First-principles data

1. FeSbTe in P2₁/c, #14: r²SCAN (remark: without LO-TO splitting) highest phonon wavenumber at q = 0 (without LO–TO splitting) 266 cm^-1